First-principles data

PBEsol predicts that tetragonal AgBS2 in No. 122 has a bulk modulus B of 106 GPa.
PBEsol gives orthorhombic magnesium cadmium mercury selenide Mg2Cd2HgSe5 in No. 44 a bulk modulus B of 50 GPa.
HSE06 predicts that orthorhombic ZnAl3 intermetallic in No. 65 has a bulk modulus B of 80 GPa.
AM05 gives cubic titanium palladium germanide TiPdGe in No. 216 a bulk modulus B of 149 GPa.
SevenNet-0 (machine-learned potential) predicts that hexagonal VCu2 intermetallic in No. 191 has a bulk modulus B of 170 GPa.
PBEsol gives tetragonal Nb4TiMo3 intermetallic in No. 123 a bulk modulus B of 202 GPa.
PBEsol predicts that LaGa6Si in P4/mmm has a bulk modulus B of 73 GPa.
SevenNet-0 (machine-learned potential) gives rhombohedral lutetium rhodium fluoride LuRhF6 in No. 148 a bulk modulus B of 24 GPa.
HISS predicts that cubic Nb2CrMn intermetallic in No. 225 has a bulk modulus B of 226 GPa.
PBEsol predicts that tetragonal La5YAu4Cd2 intermetallic in No. 107 has a bulk modulus B of 67 GPa.
PBEsol gives rhombohedral barium zinc copper silicide BaZnCuSi in No. 160 a bulk modulus B of 58 GPa.
HISS predicts that tetragonal V2In intermetallic in No. 139 has a bulk modulus B of 157 GPa.